With DFT-LDA, we obtain for tetragonal Ga2Ir2Ce [I4/mmm] (remark: doubtful) a density of states within about 0.2 eV of the Fermi level of 1.252 states/eV per atom and a spin polarisation near the Fermi level of 35.80 %.
Calculations on cubic Cr3Ge [Pm-3m] ((111) plane strained biaxially by -2.25%) with DFT (PBEsol) (remark: doubtful: the average over energy may be far from the value at the Fermi level itself, and can even change the other way) yield a density of states within about 0.2 eV of the Fermi level of 1.378 states/eV per atom.
Calculations on trigonal NbZr2N3 [P-3m1] with DFT (PBEsol) yield a density of states within about 0.2 eV of the Fermi level of 0.374 states/eV per atom.
With DFT (PBEsol), we obtain for a sheet of ZrTiSe4 (-0.5% biaxial strain in its plane) a density of states within about 0.2 eV of the Fermi level of 0.186 states/eV per atom, an energy relative to the unstrained cell of 0.558 meV/atom and a mean in-plane stress, positive in tension of -0.426 N/m.